Calculated properties

Compound; Space group; Case; Theory; Average outward relaxation of the first-neighbor shell around the defect [angstrom]; max. displacement of host atoms [angstrom]
TaNb2Si2; P4/mbm; neutral Si vacancy, 30-atom cell; r²SCAN; -0.018; 0.149